Calculated properties

Sc in place of Al paired with Sc in place of Al at the 180° domain wall on (10-10) in wurtzite AlN, the zigzag inversion boundary IDB*, charge 0, defect at (0.333, 0.667, 0) and (-0.333, 0.333, 0.5) of the non-polar parent's cell, one defect per 93 Å² of wall / r2SCAN+rVV10 / minimum bond length at Sc in the minimum-energy configuration at the domain wall 2.02 Å / Bader partial charge of the scandium atom at its most favorable site at the domain wall 1.88 e / smallest Sc bond length, lower-energy domain 2.03 Å / Sc Bader charge in the more stable domain 1.88 e